compound	space group	case	theory	result
orthorhombic Hg3Pb2SeTe4	Immm	-	r2SCAN	volume 30.0 Å³ per atom
In5AlP5Sb	P3m1	-	PBEsol	volume 25.9 Å³ per atom
AuNa2AsS4	Pmn21	-	rev-vdW-DF2	calculated band gap 0.92 eV
rhombohedral ordered Ge1.5Si1.5N4	R3	-0.75% (0001) biaxial strain	PBEsol	lattice constant a 9.307 Å; lattice constant c 5.780 Å; density 4.759 g/cm³; mean distance to the nearest neighbour 1.759 Å; shortest distance from N to its first shell of neighbours 1.730 Å; longest distance from N to its first shell of neighbours 1.854 Å